[rev-vdW-DF2//r²SCAN+rVV10] (2×1)-reconstructed Si(100) surface with each dimer atom capped by a single H, etch step (*Si)2(*SiH)Si• + FNO(g) → (*Si)2(*SiH)SiF + NO(g) (the dangling bond taking F from FNO), 1.18 nm² cell (remark: r2SCAN+rVV10 missed its lab check on barriers; no saddle was found; other bonds change too; semilocal DFT tends to lower or remove radicals' barriers): overall barrier (largest rise from any state to a later one, desorption included) = 1.58 eV
[DFT (r2SCAN)] AlTi2C (No. 194), V_Al–Cl complex, Cl next to 6 Ti and 6 Al (remark: not checked against measurements): binding energy of interstitial Cl to the vacancy (positive if they attract, without zero-point energy) = 3.65 eV, binding energy of interstitial Cl to the vacancy (positive if they attract, with zero-point energy) = 3.67 eV
[DFT (r2SCAN)] Al diffusion along the Σ13 (431)[-111] symmetric tilt grain boundary in fcc Cu (remark: this method missed its lab check): activation energy including any defect formation (along [-111]) = 1.41 eV, activation energy including any defect formation (along [2-57]) = 1.48 eV
[binary-encounter-Bethe (BEB) theory on G0W0 levels//ωB97X-D3(BJ)] gaseous SiHI, name: iodosilylene (remark: this method missed its lab check): peak total electron-impact ionization cross section = 10.1 Å²